Computed values

Q: What does PET-OMAD-S (machine-learned potential) give for In2Al3As5 (R3m)?
A: The mean atomic volume is 24.9 Å³/atom.